Calculated properties

Calculations on orthorhombic ordered HgTe0.75Se0.25 (space group Pmn21, orthorhombic) with r2SCAN+rVV10 yield a crystal density of 7.89 g/cm³, an energy relative to the most stable decomposition products of 16 meV per atom, a cohesive energy E_c of 1.82 eV atom⁻¹ and a density of states at the Fermi energy of 0.00 per eV per atom.
Calculations on MnFeGa2 (space group P4/mmm) with PBEsol+DMFT at 600 K with a fixed double counting yield a magnetic-ion contribution to the states at the poorer edge of the DMFT gap (0 if there is no gap or a wide band sets it) of 0.00 %.
With derived from the RPA on the spins' coupling (on r2SCAN+U's orbitals), we obtain for monoclinic Fe2O5P (space group C2/c, monoclinic) an E_FM − E_AFM for the lowest antiparallel configuration (RPA) of 48 meV per magnetic atom.
With r2SCAN+U, we obtain for the (101) tetragonal Mn2CaF6 surface (space group P42/mnm, tetragonal) a specific surface energy of 0.6 J/m^2.
With r2SCAN+U, we obtain for triclinic Gd2CuS2O14Te2 (space group P-1, triclinic) a ΔH_f of -2.1 eV atom⁻¹.
Calculations on tetragonal CrTi4C4 (space group I4/m, tetragonal) (u: 6.9, j: 0.3, double counting: fixed, bands: pbesol, kelvin: 600) with PBEsol+DMFT at 600 K with U = 6.9 eV, J = 0.3 eV and a fixed double counting yield a magnetic-ion contribution to the states at the poorer edge of the DMFT gap (0 if there is no gap or a wide band sets it) of 0.00 %.
With r2SCAN+rVV10, we obtain for Cu2MgSnTe4 (space group I-4) a bulk elastic modulus of 50 GPa.
With DFT-HSE06, we obtain for monoclinic Gd2SCl4 (space group C2/c, monoclinic) a theoretical VBM–CBM gap of 4.7 eV.
Calculations on triclinic NbCuO3F (space group P-1, triclinic) with DFT-r2SCAN yield a bulk elastic modulus of 94 GPa.
With r2SCAN+rVV10, we obtain for monoclinic InCdAgS3 (space group Cm, monoclinic) a shear modulus G of 14 GPa and a Young's modulus E of 38 GPa.
With DFT-r2SCAN, we obtain for CoRu7 (space group P-6m2) (no spin) a bulk elastic modulus of 332 GPa.
With DFT-r2SCAN, we obtain for Cu2BeGeS4 (space group I-42m) a shear modulus G of 44 GPa and a Young's modulus E of 113 GPa.
With r2SCAN+U, we obtain for monoclinic Cr3Sr4O9 (space group C2, monoclinic) a maximum local magnetic moment of 2.32 μB, a μ_0M_s of 0.00 T and an energy advantage of parallel spin alignment over the best alternative arrangement of -84 meV per magnetic atom.
Calculations on hexagonal Mo3Zn2O8 (space group P63mc, hexagonal) with r2SCAN+U yield a shear modulus G of 75 GPa and a Young's modulus E of 200 GPa.
Calculations on Co3Sn2 (space group Pnma) with r2SCAN+DMFT at 600 K with a fixed double counting yield a magnetic-ion contribution to the states at the poorer edge of the DMFT gap (0 if there is no gap or a wide band sets it) of 0.00 %.
With DFT-r2SCAN, we obtain for hexagonal calcium zinc oxysulfide (space group P63mc, hexagonal) a cell volume per atom of 17 Å³/atom.
With DFT-r2SCAN, we obtain for the (101) tetragonal BeZn4S5 surface (space group I-4m2, tetragonal) a specific surface energy of 0.7 J/m^2.
Calculations on monoclinic V4Sr4O11 (space group C2/c, monoclinic) with DFT-HSE06 yield a Young's modulus E from the HSE06 hybrid functional of 198 GPa, a shear modulus G of 78 GPa, a bulk modulus of elasticity of 145 GPa and a minimum shear modulus of 65.6 GPa.
With DFT-r2SCAN, we obtain for monoclinic AuCoSe4 (space group P2/m, monoclinic) a crystal density of 7.58 g/cm³, an energy relative to the most stable decomposition products of -8 meV per atom, a cohesive energy E_c of 3.26 eV atom⁻¹ and a density of states at the Fermi energy of 0.07 per eV per atom.
With r2SCAN+rVV10, we obtain for Hg2SiSe2S2 (space group C2) a cell volume per atom of 24 Å³/atom.
Calculations on tetragonal MnRb2F5 (space group P4/mmm, tetragonal) with r2SCAN+U yield a crystal density of 3.52 g/cm³ and an energy relative to the most stable decomposition products of -7 meV per atom.
With r2SCAN+rVV10, we obtain for trigonal Mg3Te2S (space group P3m1, trigonal) a magnetization M of 0.0 μB per atom.
With DFT-HSE06, we obtain for rhombohedral SrZnC2O6 (space group R-3, rhombohedral) a theoretical VBM–CBM gap of 6.1 eV.
With DFT-r2SCAN, we obtain for the (110) tetragonal Ti2Ca2SrO7 surface (space group I4/mmm, tetragonal) a specific surface energy of 1.1 J/m^2.
With DFT-r2SCAN, we obtain for rhombohedral Zr2MgH6 (space group R-3m, rhombohedral) a cell volume per atom of 9 Å³/atom.
Calculations on trigonal Ir3Si2 (space group P-3m1, trigonal) with DFT-r2SCAN yield a cell volume per atom of 14 Å³/atom.
With r2SCAN+rVV10, we obtain for rhombohedral AlGeTe3 (space group R-3, rhombohedral) a crystal density of 5.43 g/cm³, an energy relative to the most stable decomposition products of -6 meV per atom and a cohesive energy E_c of 3.36 eV atom⁻¹.
Calculations on trigonal Mn2SrAs2 (space group P-3m1, trigonal) with DFT-r2SCAN yield a crystal density of 4.97 g/cm³ and a cohesive energy E_c of 3.73 eV atom⁻¹.
With r2SCAN+rVV10, we obtain for the (100) hafnium nickel tin half-Heusler surface (nonmagnetic calculation) a specific surface energy of 2.3 J/m^2.
Calculations on orthorhombic Cr10SrO15 (space group Cmce, orthorhombic) with DFT-r2SCAN yield a ΔH_f of -2.4 eV atom⁻¹.
With r2SCAN+rVV10, we obtain for orthorhombic Ag3Tm2KSe5 (space group Cmcm, orthorhombic) (remark: 4f levels left out) a theoretical VBM–CBM gap of 1.4 eV.
Calculations on rhombohedral TlFeB2O6 (space group R-3, rhombohedral) with the RPA on formation and cohesion (on r2SCAN's orbitals) yield an atomisation energy per atom within the random phase approximation (RPA) of 5.17 eV atom⁻¹ and an ACFDT-RPA formation energy of -1.93 eV atom⁻¹.